HSE gives tetragonal Mg4CsAs3 (P4/mmm) a lattice constant a of 4.470 Å, a lattice constant c of 10.85 Å, a density of 3.485 g/cm³, a mean distance to the nearest neighbour of 2.801 Å and a mean distance from Cs to its 20 nearest neighbours of 4.225 Å.

r²SCAN gives monoclinic BiIrSb (P21/c) (remark: doubtful: the gap is so narrow that the bands may be crossed or inverted) a computed band gap of 0.07 eV.

r²SCAN gives Y6In2C (Fm-3m) a lattice constant a of 9.811 Å, a density of 5.451 g/cm³, a mean distance to the nearest neighbour of 2.639 Å and a shortest distance between two atoms of 2.402 Å.

HSE predicts that P substituting for C in W2C (Pbcn) (12.5% P) has a density of states within about 0.4 eV of the Fermi level of 0.402 states/eV per atom.

MACE-MPA-0 (machine-learned potential) predicts that LuScMn4C4 (F222) has a formation energy of -0.38 eV per atom.

rVV10 predicts that tetragonal Ta2Se (P4/nmm) has a density of states within about 0.4 eV of the Fermi level of 0.624 states/eV per atom.

r²SCAN+D3(BJ) predicts that neutral interstitial bromine in monoclinic VRbOBr4 (C2) (simulation box of 28 atoms) (remark: doubtful: differences from other cells or methods may come from unequal k-meshes, smearings or other settings) has a largest spin moment on one atom of 0.632 μB.

HSE predicts that the (11-20) surface of rhombohedral MoTiC (R3m) (6.0 Å thick) has a density of states within about 0.2 eV of the Fermi level of 0.538 states/eV per atom.

HSE gives the neutral palladium vacancy (site 1 of 3) in tetragonal SnPd4Sr2Sb3 (P-4m2) (simulation box of 30 atoms) a density of states within about 0.4 eV of the Fermi level of 0.411 states/eV per atom.

GGA-PBEsol predicts that tetragonal GaFe4Hf5 (P4/mmm) has a formation energy of -0.35 eV per atom.

r²SCAN predicts that iron-site aluminum in tetragonal PtFeHf4 (P4/mcc) (1-in-4 replacement) has a lattice constant a of 6.462 Å, a lattice constant c of 5.505 Å, a mean distance from the doped site to its 10 nearest neighbours of 2.759 Å and a change in volume per atom of 0.886 %.

HSE12s gives a (110) surface slab of Pd2Nb (thickness of about 9 Å, with substitution of the outermost Nb by Ta) a density of states within about 0.2 eV of the Fermi level of 0.558 states/eV per atom.